crystal; space group; theory; result
SrCaF4; P21/m, no. 11; r²SCAN; theoretical minimum vertical gap between the valence and conduction bands 8.35 eV
Ca2BeP2; Ibam, no. 72; HSE; theoretical minimum vertical gap between the valence and conduction bands 1.79 eV
Ag2PdBr3Cl3; P31m; HSE; theoretical minimum vertical gap between the valence and conduction bands 1.12 eV
CaTe; F-43m, no. 216; HSE; theoretical minimum vertical gap between the valence and conduction bands 3.97 eV
SrPbLu2O6; R3, no. 146; r²SCAN; theoretical minimum vertical gap between the valence and conduction bands 2.35 eV
Ba5(O2)4(OH)2; C2; r²SCAN; theoretical minimum vertical gap between the valence and conduction bands 2.87 eV
CsInSnCl6; P21/c, no. 14; HSEsol; "theoretical minimum vertical gap between the valence and conduction bands 4.51 eV; theoretical Eg^SOC 4.47 eV; crystallographic density Dx 3.53 g/cm^3; E_hull (compound itself excluded from the hull) 6 meV per atom"
Li2TeO4; P4122, no. 91; HSE; "theoretical minimum vertical gap between the valence and conduction bands 4.43 eV; theoretical Eg^SOC 4.43 eV"
ludwigite-type Ni2AlO2(BO3); -; r2SCAN+U; theoretical minimum vertical gap between the valence and conduction bands 3.57 eV
Cs2RbTlBr6; Fm-3m, no. 225; HSEsol; "theoretical minimum vertical gap between the valence and conduction bands 2.81 eV; theoretical Eg^SOC 2.70 eV; crystallographic density Dx 4.22 g/cm^3; E_hull (compound itself excluded from the hull) 46 meV per atom"
half-Heusler HfRhSb; -; HSE; theoretical minimum vertical gap between the valence and conduction bands 2.18 eV
Bi2O2Se; I4/mmm; HSE; theoretical minimum vertical gap between the valence and conduction bands 2.19 eV
Sr2Fe4Cr2O11; P1, no. 1; r2SCAN+U; theoretical minimum vertical gap between the valence and conduction bands 2.28 eV
CuSiB6; Cmce, no. 64; HSEsol; "theoretical minimum vertical gap between the valence and conduction bands 1.98 eV; crystallographic density Dx 3.71 g/cm^3; E_hull (compound itself excluded from the hull) 38 meV per atom"
Sn2GeN4; Fd-3m, no. 227; HSE; theoretical minimum vertical gap between the valence and conduction bands 1.94 eV
ZnBe2N2; I4/mmm, no. 139; HSE; "theoretical minimum vertical gap between the valence and conduction bands 4.04 eV; crystallographic density Dx 3.67 g/cm^3"